DFT results

[r2SCAN+rVV10//rev-vdW-DF2] heterogeneous reaction MoI₄(gas) + 3 SiH₃N(CH₃)₂(gas) → MoSi₂(solid) + SiI₄(gas) + 3 CH₃NCH₂(gas) + 6 H₂(gas) (remark: this method missed its lab check, putting depositions too far uphill): reaction energy (electronic) = 1.66 eV, Gibbs reaction energy at 200 °C, all gases at 1 bar each = -2.25 eV, Gibbs reaction energy at 300 °C, all gases at 1 bar each = -2.92 eV, Gibbs reaction energy at 400 °C, all gases at 1 bar each = -3.60 eV
[optB88-vdW//rev-vdW-DF2] reaction MoH2Cp2(g) + 10 NH3(g) → Mo(s) + 10 HCN(g) + 16 H2(g) (remark: this method missed its lab check, putting depositions too far uphill): reaction energy (electronic) = 19.19 eV, Gibbs reaction energy at 200 °C, all gases at 1 bar each = 5.97 eV, Gibbs reaction energy at 300 °C, all gases at 1 bar each = 3.95 eV, Gibbs reaction energy at 400 °C, all gases at 1 bar each = 1.89 eV
[RPBE//rev-vdW-DF2] reaction Ti(N(CH3)2)4(g) + 2 SiH2I2(g) → TiSi2(s) + 4 CH3NCH2(g) + 2 H2(g) + 4 HI(g) (remark: this method missed its lab check, putting depositions too far uphill): reaction energy (electronic) = 6.43 eV, Gibbs reaction energy at 200 °C, all gases at 1 bar each = 1.15 eV, Gibbs reaction energy at 300 °C, all gases at 1 bar each = 0.22 eV, Gibbs reaction energy at 400 °C, all gases at 1 bar each = -0.71 eV
[RPBE//rev-vdW-DF2] IrAl deposition via IrH(PF₃)₄(g) + AlH(CH₃)₂(g) → IrAl(s) + 4 PF₃(g) + 2 CH₄(g) (remark: this method missed its lab check, putting depositions too far uphill): reaction energy (electronic) = -1.93 eV, Gibbs reaction energy at 200 °C, all gases at 1 bar each = -4.58 eV, Gibbs reaction energy at 300 °C, all gases at 1 bar each = -5.12 eV, Gibbs reaction energy at 400 °C, all gases at 1 bar each = -5.63 eV
[r2SCAN+rVV10//rev-vdW-DF2] reaction 5 [AlH(CH3)2]2(g) + TiI4(g) → TiAl2(s) + 4 Al(CH3)3(g) + 4 Al(CH3)2I(g) + 5 H2(g) (remark: this method missed its lab check, putting depositions too far uphill): reaction energy (electronic) = 2.52 eV, Gibbs reaction energy at 200 °C, all gases at 1 bar each = -2.68 eV, Gibbs reaction energy at 300 °C, all gases at 1 bar each = -3.68 eV, Gibbs reaction energy at 400 °C, all gases at 1 bar each = -4.68 eV
[optB88-vdW//rev-vdW-DF2] the reaction Ru(acac)2(CO)2(g) + 3/2 CH3OH(g) → Ru(s) + Hacac(g) + 3 CH3CHO(g) + 5/2 CO(g), Hacac: acetylacetone (enol), acac: acetylacetonate (remark: this method missed its lab check, putting depositions too far uphill): reaction energy (electronic) = 3.76 eV, Gibbs reaction energy at 200 °C, all gases at 1 bar each = 0.18 eV, Gibbs reaction energy at 300 °C, all gases at 1 bar each = -0.48 eV, Gibbs reaction energy at 400 °C, all gases at 1 bar each = -1.13 eV
[r2SCAN+rVV10//rev-vdW-DF2] the reaction Ru(EtCp)2(g) + Al(CH3)3(g) → RuAl(s) + 2.12 cyclo[C(CHCH3)CHCHCHCH](g) + 7/10 H2(g) + 2.16 CH4(g) (remark: this method missed its lab check, putting depositions too far uphill): reaction energy (electronic) = 0.38 eV, Gibbs reaction energy at 200 °C, all gases at 1 bar each = -1.72 eV, Gibbs reaction energy at 300 °C, all gases at 1 bar each = -2.11 eV, Gibbs reaction energy at 400 °C, all gases at 1 bar each = -2.49 eV
[rev-vdW-DF2] reaction 11/6 TiSi2(s) + Ti(N(CH3)2)2Cl2(g) → 11/3 SiC(s) + 1/3 TiC(s) + 2 TiN(s) + 1/2 TiCl4(g) + 6 H2(g) (remark: this method missed its lab check, putting depositions too far uphill): reaction energy (electronic) = -4.00 eV, Gibbs reaction energy at 200 °C, all gases at 1 bar each = -7.86 eV, Gibbs reaction energy at 300 °C, all gases at 1 bar each = -8.39 eV, Gibbs reaction energy at 400 °C, all gases at 1 bar each = -8.93 eV
[r2SCAN+rVV10//rev-vdW-DF2] the reaction 1/2 TiSi2(s) + SiH2Cl2(g) → 2 Si(s) + 1/2 TiCl4(g) + H2(g) (remark: this method missed its lab check, putting depositions too far uphill): reaction energy (electronic) = -0.20 eV, Gibbs reaction energy at 200 °C, all gases at 1 bar each = -0.42 eV, Gibbs reaction energy at 300 °C, all gases at 1 bar each = -0.46 eV, Gibbs reaction energy at 400 °C, all gases at 1 bar each = -0.50 eV
[optB88-vdW//rev-vdW-DF2] reaction CoH(PF3)4(g) + 1/2 Si2Cl6(g) + H2(g) → CoSi(s) + 4 PF3(g) + 3 HCl(g) (remark: this method missed its lab check, putting depositions too far uphill): reaction energy (electronic) = 3.35 eV, Gibbs reaction energy at 200 °C, all gases at 1 bar each = -0.28 eV, Gibbs reaction energy at 300 °C, all gases at 1 bar each = -0.97 eV, Gibbs reaction energy at 400 °C, all gases at 1 bar each = -1.65 eV
[optB88-vdW//rev-vdW-DF2] reaction 1/2 [RhCl3]2(g) + 1/2 B2H6(g) → Rh(s) + BCl3(g) + 3/2 H2(g) (remark: this method missed its lab check, putting depositions too far uphill): reaction energy (electronic) = -2.96 eV, Gibbs reaction energy at 200 °C, all gases at 1 bar each = -3.88 eV, Gibbs reaction energy at 300 °C, all gases at 1 bar each = -4.04 eV, Gibbs reaction energy at 400 °C, all gases at 1 bar each = -4.19 eV
[r2SCAN+rVV10//rev-vdW-DF2] reaction 9/2 Mo3Si(s) + Mo(PF3)6(g) → 17/4 Mo3P(s) + 7/4 MoP(s) + 9/2 SiF4(g) (remark: this method missed its lab check, putting depositions too far uphill): reaction energy (electronic) = -14.80 eV, Gibbs reaction energy at 200 °C, all gases at 1 bar each = -17.44 eV, Gibbs reaction energy at 300 °C, all gases at 1 bar each = -17.94 eV, Gibbs reaction energy at 400 °C, all gases at 1 bar each = -18.43 eV